DFT results

Q: What does ωB97M-V/SMD//B3LYP-D4 give for the second transition state in the aqueous oxidation of the In-Sb bond of In(OH)2(H2O)-SbH2 (a cluster model of InSb) by H2O2 (3 further explicit waters, etchant at 1 mol/L, multistep oxidation; at this point: Sb-O forms, In-Sb breaks, O-O breaks and H transfer) (remark: probably too high, as this functional overestimates saddles with a long O-O bond)?
A: The intrinsic atomic orbital charge on the leaving Sb is 0.10 e.